DFT results

We ran DFT-PBEsol on Au2Ag7 (P-62m) and found that its bulk modulus is 127 GPa.
When WSi₄C₅ (R3m) is calculated with DFT-PBEsol, the energy of formation is 0.0 eV/atom.
We ran DFT-HSE06 on RbVBr3 (P63/mmc) and found that its theoretical widest gap near the Fermi level is 3.108 eV, its theoretical gap between filled and empty levels is 3.108 eV and its largest spin moment on one atom is 2.558 μB. In experiments on it, the ordered moment is 1.53 μB (for V, neutron diffraction).
We ran HSE06+D3 on GeGaSbSe (P3m1) (remark: doubtful: the cells may differ in a second way, such as a distortion that only some of them made, so their differences needn't come from the stated change) and found that its theoretical band gap is 1.0 eV.
We ran rSCAN on a two-dimensional crystal of silicon diselenide (P-4m2) (1-layer slab) and found that its mean electron mass is 0.24 m_e.
When YSrSb (I4/mmm) is calculated with DFT (LDA), the density of states within about 0.2 eV of the Fermi level is 1.180 states/eV per atom.
We ran MACE-MPA-0 (machine-learned potential) on Ti₄Eu₃BaO₁₀ (I4/mmm) and found that its transverse speed of sound in a polycrystal is 3.186 km/s and its elastic Debye temperature is 440.1 K.
When neutral Vac_F in AlBaBO₃F₂ (P6₃/m) (supercell size: 48 atoms) is calculated with r²SCAN+D4, the net spin moment of the cell is 1 μB and the largest spin moment on one atom is 0.038 μB.